Calculated properties

Calculations on a nearest-neighbor V_In–V_O pair in InGaZnO4 (IGZO) (No. 10) (with its cations ordered, on the In site with 6 O neighbours at a mean 2.19 Å and the O site with 3 In + 1 Zn neighbours at a mean 2.12 Å, net spin 1 μB at charge +2 and 2 μB at charge +1, in a metastable form at charge +2) with HISS (remark: may be a broken-symmetry spin state; one charge is never the lowest (negative U); this method missed its lab check) yield a (2+/+) thermodynamic transition level above the valence band edge of 0.39 eV and a (2+/+) thermodynamic transition level below the conduction band edge of 3.65 eV. With DFT-HSE06, we obtain for Ti_Al in CuAu-I Ga0.5Al0.5As (an ordered alloy) (remark: less sure for a partly filled d or f shell; this method missed its lab check) a (+/0) thermodynamic transition level above the valence band edge of 0.47 eV, a (+/0) thermodynamic transition level below the conduction band edge of 1.37 eV, a (0/-) thermodynamic transition level above the valence band edge of 1.45 eV and a (0/-) thermodynamic transition level below the conduction band edge of 0.40 eV. Calculations on free-standing 2H-WS2 monolayer with an adsorbed S atom with r²SCAN+rVV10 + spin-orbit coupling (remark: such values missed their lab check) yield a (0/-) thermodynamic transition level above the valence band edge of 2.16 eV, a (0/-) thermodynamic transition level below the conduction band edge of -0.45 eV and a (0/-1) charge transition level relative to the vacuum level of -3.56 eV. Calculations on N_Te defect in a free-standing 2H-MoTe2 monolayer with dielectric-dependent range-separated hybrid r²SCAN (remark: such values missed their lab check) yield a (+/0) thermodynamic transition level above the valence band edge of 0.18 eV, a (+/0) thermodynamic transition level below the conduction band edge of 1.72 eV, a (+1/0) charge transition level relative to the vacuum level of -5.22 eV, a (0/-) thermodynamic transition level above the valence band edge of 0.94 eV, a (0/-) thermodynamic transition level below the conduction band edge of 0.96 eV and a (0/-1) charge transition level relative to the vacuum level of -4.46 eV. Calculations on F_O in MgO (magnesium oxide) with DD-RSH-CAM (remark: the host's gap may be too wide; this method missed its lab check) yield a (+/-) thermodynamic transition level above the valence band edge of 8.20 eV and a (+/-) thermodynamic transition level below the conduction band edge of 0.32 eV. Calculations on interstitial vanadium (V, which isn't a vacancy) in zinc-blende SiGe (F-43m) (an ordered alloy, in its lowest form at each charge) with DD-r²SCAN (remark: the spin is unsure; not checked against measurements) yield a (2+/+) thermodynamic transition level above the valence band edge of 0.40 eV, a shift per unit pressure of the (+2/+1) defect level measured from the valence band edge, E_T − E_V of -6 meV/GPa and a pressure coefficient of E_C − ε(+2/+1) of -10 meV/GPa. With HISS, we obtain for interstitial B in monoclinic HfO2 (P21/c) (net spin 0 μB at charge +3 and 1 μB at charge +2, in a metastable form at charge +3) (remark: one charge is never the lowest (negative U); this method missed its lab check) a (3+/2+) thermodynamic transition level above the valence band edge of 4.77 eV and a (3+/2+) thermodynamic transition level below the conduction band edge of 1.80 eV. Calculations on Be on Al's site in wurtzite AlN (P63mc) (in its lowest form at each charge) with DFT-HSE06 (remark: not checked against measurements) yield a (0/-) thermodynamic transition level above the valence band edge of 0.99 eV, a shift per unit pressure of the (0/-1) defect level measured from the valence band edge, E_T − E_V of -13 meV/GPa and a pressure coefficient of E_C − ε(0/-1) of 57 meV/GPa. Calculations on H_i in B-tantala with DD-RSH-CAM (remark: a lower state may be missing; a charge may not be stable; not checked against measurements) yield a (+/0) thermodynamic transition level above the valence band edge of 5.02 eV, a (+/0) thermodynamic transition level below the conduction band edge of 0.63 eV, a (0/-) thermodynamic transition level above the valence band edge of 5.25 eV and a (0/-) thermodynamic transition level below the conduction band edge of 0.40 eV. With DFT-HSE06, we obtain for interstitial Cl in MgAl2O4 spinel (Fd-3m) (remark: a lower state may be missing; not converged with the cell's size; the host's gap may be too narrow; the guest may have taken a host atom's site; this method missed its lab check) a (+/-) thermodynamic transition level above the valence band edge of 3.59 eV and a (+/-) thermodynamic transition level below the conduction band edge of 3.59 eV. With DFT-HSE06, we obtain for Mn_W with adjacent adsorbed H in monolayer 2H-WSe2 without substrate (remark: the same atoms are lower as another defect; such values missed their lab check) a (-/2-) thermodynamic transition level above the valence band edge of 2.38 eV, a (-/2-) thermodynamic transition level below the conduction band edge of -0.30 eV and a (-1/-2) charge transition level relative to the vacuum level of -3.10 eV. With G₀W₀@r²SCAN + r²SCAN+rVV10 relaxation energies, we obtain for Gd_Mo in 2H-molybdenum disulphide (No. 194) (remark: a charge may not be stable; a doubtful quasiparticle; not converged with the cell's size; not checked against measurements; 4f levels left out) a (2-/3-) thermodynamic transition level above the valence band edge of 1.46 eV. With HISS, we obtain for As_N in β-silicon nitride (on the N site with 3 Si neighbours at a mean 1.74 Å, net spin 1 μB at charge +1 and 0 μB at charge 0, in a metastable form at charge +1) (remark: one charge is never the lowest (negative U); this method missed its lab check) a (+/0) thermodynamic transition level above the valence band edge of 1.21 eV and a (+/0) thermodynamic transition level below the conduction band edge of 5.42 eV. Calculations on B_As in GaAs (gallium arsenide) (in its lowest form at each charge) with DD-r²SCAN yield a (0/2-) thermodynamic transition level above the valence band edge of 0.15 eV, a shift per unit pressure of the (0/-2) defect level measured from the valence band edge, E_T − E_V of 2 meV/GPa and a pressure coefficient of E_C − ε(0/-2) of 111 meV/GPa. Calculations on Na_B in zinc-blende boron phosphide with DFT-HSE06 (remark: not converged with the cell's size) yield a (+/0) thermodynamic transition level above the valence band edge of 0.55 eV, a (+/0) thermodynamic transition level below the conduction band edge of 1.42 eV, a (0/-) thermodynamic transition level above the valence band edge of 1.34 eV and a (0/-) thermodynamic transition level below the conduction band edge of 0.62 eV. Experimentally, SiC (4H, P63mc) has a defect level below the conduction band of 0.05 eV (for N, donor, hexagonal site). Calculations on N_C in 4H-silicon carbide (No. 186) (on the 2b site with 4 Si neighbours at a mean 1.88 Å) with r²SCAN with HSE06 band edges + a hydrogenic model with r²SCAN's band mass (remark: the host's gap may be too narrow; this method missed its lab check) yield a (+/0) thermodynamic transition level above the valence band edge of 3.09 eV and a (+/0) thermodynamic transition level below the conduction band edge of 0.05 eV.